Computed values

HSE06-D3(BJ)//r2SCAN+rVV10 predicts that HfCl4 adsorbed on a full inhibitor layer of (dimethylamino)trimethylsilane (bound by SiMe3(NMe2) + H* → SiC3H9* + C2H7N; 2.5 per nm²), less one molecule per cell, on hydroxylated SiO2(101) in the α-cristobalite phase with 4.9 single (Q³) silanol sites per nm² (surface cell area 1.63 nm²) (remark: not checked against measurements) has a molecular adsorption energy (negative if bound) of -1.23 eV.
HSE06-D3(BJ)//r2SCAN+rVV10 predicts that (cyclopentadienyl)tris(dimethylamido)hafnium adsorbed on hydroxylated w-ZnO(0001) with 5.6 bridging OH nm⁻² (surface cell area 1.08 nm²) (remark: not checked against measurements; a lower, reacted state exists; includes a rearrangement of the surface; the adsorbed molecule has a nearly broken bond; the polar slab has an unscreened field) has a molecular adsorption energy (negative if bound) of -2.36 eV.
optB88-vdW//r2SCAN+rVV10 predicts that HfCl4 adsorbed on a full inhibitor layer of butanethiol (bound by BuSH → C4H9S* + ½ H2; 5.7 per nm²), less one molecule per cell, on Ru(0001), with a quarter layer of O in hcp hollows (2×2) (1.76 nm² cell) (remark: not checked against measurements; the reference layer relaxed to a lower form) has a molecular adsorption energy (negative if bound) of -0.51 eV.
r2SCAN+rVV10 gives bis(ethylcyclopentadienyl)ruthenium adsorbed on a full inhibitor layer of (dimethylamino)dimethyl(octyl)silane (bound by SiMe2(nOct)(NMe2) → SiC12H28N* + ½ H2; 1.3 per nm²) on bare Cu(111) surface (surface cell area 1.48 nm²) (remark: not checked against measurements) a molecular adsorption energy (negative if bound) of -0.75 eV.
rev-vdW-DF2//r2SCAN+rVV10 gives (cyclopentadienyl)tris(dimethylamido)zirconium adsorbed on a full inhibitor layer of aniline (bound by aniline → C6H6N* + ½ H2; 2.7 per nm²) on bare W(110) surface (surface cell area 1.48 nm²) (remark: not checked against measurements) a molecular adsorption energy (negative if bound) of -0.89 eV.
r2SCAN+rVV10 gives tricarbonyl(trimethylenemethane)ruthenium adsorbed on a full inhibitor layer of butanal (bound by butanal → C4H7O* + ½ H2; 5.4 per nm²) on bare Pt(111) surface (surface cell area 1.67 nm²) (remark: not checked against measurements; the reference layer relaxed to a lower form) a molecular adsorption energy (negative if bound) of -0.40 eV.
optB88-vdW//r2SCAN+rVV10 predicts that MoOCl4 adsorbed on Mo(110) surface covered by half a monolayer of oxygen on triply coordinated sites in a (2×1) pattern (surface cell area 1.12 nm²) (remark: not checked against measurements; a lower, reacted state exists; a structure isn't fully relaxed; includes a rearrangement of the surface) has a molecular adsorption energy (negative if bound) of -2.26 eV.
HSE06-D3(BJ)//r2SCAN+rVV10 gives H2O adsorbed on a full inhibitor layer of iodoethane (bound by EtI → C2H5* + I*; 1.7 per nm²) on a-HfO2 slab with 6.7 surface OH per nm² (surface cell area 1.19 nm²) (remark: r2SCAN+rVV10 missed its lab check on layers' densities and losses; one patch of a glass that a learned potential made) a molecular adsorption energy (negative if bound) of -0.70 eV.
HSE06-D3(BJ)//r2SCAN+rVV10 gives tetrakis(tert-butoxo)hafnium adsorbed on 4H-SiC(0001) with 1 ML of OH (one atop each surface Si) (surface cell area 1.80 nm²) (remark: not checked against measurements; on the hexagonally stacked one of this polytype's two terraces) a molecular adsorption energy (negative if bound) of -0.89 eV.
optB88-vdW//r2SCAN+rVV10 gives H2 adsorbed on β-Si3N4(0001) with 6.0 OH and 6.0 NH per nm², carrying the product of O-H* + Mo(NtBu)2(NMe2)2 → O-Mo(NtBu)2(NMe2)* + HNMe2 (surface cell area 1.50 nm²) (remark: not checked against measurements; the precursor's own reaction is doubtful; the slab has a lower form) a molecular adsorption energy (negative if bound) of -0.10 eV.
optB88-vdW//r2SCAN+rVV10 predicts that MoCl5 adsorbed on a full inhibitor layer of ethanol (bound by EtOH + OH* → C2H5O* + H2O; 3.4 per nm²) on amorphous WO3 with 4.1 × 10¹⁴ OH/cm² (model of W native oxide) (surface cell area 1.46 nm²) (remark: not checked against measurements; one patch of a glass that a learned potential made) has a molecular adsorption energy (negative if bound) of -1.14 eV.
rev-vdW-DF2//r2SCAN+rVV10 gives Mo(CO)6 adsorbed on a full inhibitor layer of butylamine (bound by BuNH2 → C4H10N* + ½ H2; 5.6 per nm²) on bare TiN(100) (1.78 nm² cell) (remark: not checked against measurements; its electronic state is in doubt) a molecular adsorption energy (negative if bound) of -0.26 eV.
optB88-vdW//r2SCAN+rVV10 gives aniline adsorbed on θ-TaN(0001) with a complete NH layer occupying the sites of the next N layer (surface cell area 0.89 nm²) (remark: not checked against measurements; a structure isn't fully relaxed; its electronic state is in doubt) a molecular adsorption energy (negative if bound) of -0.66 eV.
rev-vdW-DF2//r2SCAN+rVV10 gives H2 adsorbed on hydroxylated monoclinic ZrO2(-111), with 4.5 bridging OH per nm², carrying the product of O-H* + Mo(NMe2)4 → O-Mo(NMe2)3* + HNMe2 (1.33 nm² cell) (remark: not checked against measurements; a bond of the adsorbed molecule is much longer than in the gas; includes a rearrangement of the surface; the precursor's own reaction is doubtful) a molecular adsorption energy (negative if bound) of -0.17 eV.
r2SCAN+rVV10 predicts that RuO4 adsorbed on Si(100)-2×1 fully covered by H–Si–Si–NH2 dimers with the same orientation along the row (surface cell area 1.18 nm²) (remark: not checked against measurements; a lower, reacted state exists; an electron probably moves on adsorption) has a molecular adsorption energy (negative if bound) of -0.70 eV.
optB88-vdW//r2SCAN+rVV10 predicts that (cyclopentadienyl)tris(dimethylamido)hafnium adsorbed on Si0.5Ge0.5(100)-(2×1):H (1 H per dimer atom) (surface cell area 1.22 nm²) (remark: not checked against measurements; one random arrangement of the alloy) has a molecular adsorption energy (negative if bound) of -0.86 eV.
rev-vdW-DF2//r2SCAN+rVV10 predicts that bis(ethylcyclopentadienyl)ruthenium adsorbed on bare (010) surface plane of NiSi (Pnma indexing, shortest cell edge along b) (surface cell area 1.13 nm²) (remark: not checked against measurements; crowded by its periodic images; the adsorbed molecule has a nearly broken bond; the slab has a lower form) has a molecular adsorption energy (negative if bound) of -1.96 eV.
rev-vdW-DF2//r2SCAN+rVV10 gives H2 adsorbed on amorphous Al2O3 with 7.2 OH per nm², carrying the product of O-H* + MoCp2H2 → O-MoH2(C5H5)* + CpH (surface cell area 1.11 nm²) (remark: not checked against measurements; one patch of a glass that a learned potential made; the slab has a lower form) a molecular adsorption energy (negative if bound) of -0.10 eV.
HSE06-D3(BJ)//r2SCAN+rVV10 predicts that tricarbonyl(trimethylenemethane)ruthenium adsorbed on a full inhibitor layer of butanethiol (bound by BuSH + OH* → C4H9S* + H2O; 4.1 per nm²), less one molecule per cell, on amorphous MoO3 with 4.1 OH per nm² (a model of molybdenum's native oxide) (1.46 nm² cell) (remark: not checked against measurements; one patch of a glass that a learned potential made) has a molecular adsorption energy (negative if bound) of -0.71 eV.
rev-vdW-DF2//r2SCAN+rVV10 gives H2 adsorbed on a full inhibitor layer of aniline (bound by aniline → C6H6N* + H*; 4.5 per nm²) on clean C54-TiSi2(001) surface (surface cell area 1.57 nm²) (remark: r2SCAN+rVV10 missed its lab check on layers' densities and losses; the slab has a lower form) a molecular adsorption energy (negative if bound) of -0.14 eV.